compound; space group; case; method; remark; surface energy per unit area [J m⁻²]
Hf4AlP; I422; (100) surface, 13.1 Å film; MS1; doubtful: it includes the strain energy of another functional's geometry; 2.37
Al4 Ir5 W1(101) slab; #123; 11.4 Å film; PBEsol; -; 3.00
Co1 Fe1 Hf1 Si2(100) slab; #119; 5.6 Å film; HISS; doubtful: it includes the strain energy of another functional's geometry; 3.09
Hf2Rh2In; P4/mbm; (100) surface, 7.5 Å film; HSE06; doubtful: it includes the strain energy of another functional's geometry; 1.86